With HSE06+BSE, we obtain for CuKCl2 (#122) (-0.75% isotropic strain within the (001) plane) a binding energy of the lowest direct exciton of 0.693 eV and an energy of the lowest bright exciton of 2.393 eV.

Calculations on BNbO4 (#82) (constrained to the BVO4 lattice) with HSE06+BSE yield a binding energy of the lowest direct exciton of 1.911 eV, an energy of the lowest bright exciton of 4.463 eV and a refractive index at 589 nm with excitons of 1.852.

Calculations on RbK2TlBr4 (P2/m) (+3.6% biaxial strain in the (001) plane) with HSE06+BSE yield a binding energy of the lowest direct exciton of 0.836 eV, an energy of the lowest bright exciton of 3.836 eV and a refractive index at 589 nm with excitons of 2.004.

Calculations on Al2Ba2O5 (#12) with HSE06+BSE yield a binding energy of the lowest direct exciton of 0.841 eV, an energy of the lowest bright exciton of 5.016 eV and a refractive index at 589 nm with excitons of 1.945.